First-principles data

DFT-r2SCAN run on hexagonal ZrNi₂Si (P6₃/mmc) finished: Ni 3d PDOS at EF (states/eV/Ni atom) = 0.61, Zr 4d PDOS at EF (states/eV/Zr atom) = 0.78, Si 3p PDOS at EF (states/eV/Si atom) = 0.39
r2SCAN+U run on monoclinic La₃Fe₄CmO₁₂ (Pm) finished: calculated direct band gap = 2.65 eV, bandgap calculated with spin–orbit coupling (SOC) = 2.38 eV